Compound & Case & Theory & Remark & Energy barrier for diffusion within the (0 0 1) plane [eV] \\
\hline
silicon carbide & nitrogen hopping between interstitial positions, 4H, neutral charge state, unpaired electrons: 1 & RPA+ on HSE06's orbitals & The program warned of lost_moment; this method missed its lab check & 2.44 \\